| Crystal | Symmetry | System | Functional | Formation energy [eV] |
|---|---|---|---|---|
| MgScGaO4 | Imma | neutral V(Ga), 28-atom cell, from the pure elements | r2SCAN | 9.3 |